Hf2 N2 Se1 in Immm, orthorhombic | PBEsol | computed band gap 1.97 eV
La2 P4 Sc1 Zr1 in P2/m, monoclinic, same cell size and shape as Y<sub>2</sub>ScZrP<sub>4</sub> | rev-vdW-DF2 | computed band gap 0.00 eV
C2 Si1 Ti1 in P-4m2, tetragonal | PET-MAD-S 1.6 (machine-learned potential) | shear modulus (Hill average) 81.06 GPa | Young's modulus (Hill average) 212.8 GPa | elastic constant C11 356.7 GPa | elastic constant C12 71.13 GPa | elastic constant C13 142.3 GPa | elastic constant C33 275.6 GPa
sodium cadmium orthophosphate in I-4, tetragonal, -3% (100) biaxial strain | PBEsol | lowest optical phonon at the zone centre (negative if imaginary) 94.87 cm⁻¹ | mean electronic relative permittivity 2.636 | long-wavelength refractive index (mean over directions) 1.624
orthorhombic tridymite (silicon(IV) oxide) in C222<sub>1</sub>, orthorhombic, [001] axis strained by -3%, remaining dimensions unchanged | HSE06 | computed band gap 7.47 eV; vs measured: unstrained SiO2 (phase not stated): band gap 9.0 eV (indirect)
C1 N2 Nb3 in Amm2, orthorhombic | HISS | computed band gap 0.00 eV
Ag3 Na1 Se4 Zr1 in P-43m, cubic | PBEsol | hole mass (harmonic mean over directions) 0.604 m_e | shear modulus (Hill average) 10.26 GPa | Young's modulus (Hill average) 28.13 GPa | elastic constant C11 60.22 GPa | elastic constant C12 24.04 GPa
Cs1 Li2 O4 Rb1 Zn2 in C222, orthorhombic, [001] axis strained by +2%, remaining dimensions unchanged | PBEsol (remark: without LO-TO splitting) | top optical phonon 537 cm-1
Bi1 Li1 Na2 in P6<sub>3</sub>/mmc, hexagonal | r2SCAN | energy of formation -0.57 eV/atom
Cu1 Ge1 Ta1 in P6<sub>3</sub>/mmc, hexagonal | HSE06 | density of states within about 0.2 eV of the Fermi level 0.527 states/eV per atom | elastic constant C11 105.4 GPa | elastic constant C12 290.2 GPa | elastic constant C13 146.3 GPa | elastic constant C33 258.6 GPa | elastic constant C44 93.38 GPa
ordered In<sub>0.5</sub>Al<sub>0.5</sub>N in R-3m, rhombohedral, at 3 GPa | r2SCAN | lowest optical phonon at the zone centre (negative if imaginary) 196.3 cm⁻¹ | lattice thermal conductivity across the c axis at 300 K 15.02 W/(m K)
Cd1 S2 Sc1 in R-3m, rhombohedral | AM05 | energy of formation -1.10 eV/atom
NaMg2Cd2P3 in R-3m | r2SCAN | computed band gap 1.13 eV
YAsV2O8 in I-4m2 | PBEsol | volume 12.6 Å³/atom
Li1 O1 Tl1 in R-3m, rhombohedral | HSE06+D3 | lattice constant a 3.358 Å | lattice constant c 27.81 Å | density 8.341 g/cm³ | mean distance to the nearest neighbour 2.140 Å
Ag5 Cu3 in P4/mmm, tetragonal | r2SCAN | density 10.02 g/cm³ | mean distance to the nearest neighbour 2.696 Å | lattice constant a 2.827 Å